Calculated properties

| Formula | Case | Functional | Remark | C_Q (e²qQ/h) of ¹⁷O [MHz] |
|---|---|---|---|---|
| amorphous 5:1:3 indium-gallium-zinc oxide | O atom (bonded to 2 In and 2 Zn; 3.67 Å from the defect) at an O vacancy (charge 0; the missing O was bonded to 2 In and 2 Zn; nearest metals Zn at 1.5 Å, In at 1.9 Å, In at 2.0 Å, Zn at 2.9 Å and Zn at 3.5 Å) | LAK on r2SCAN geometries | such values missed their lab check; a learned potential made the glass; the structure isn't a minimum in HSE06; the sign means little, as η is near 1 | -1.96 |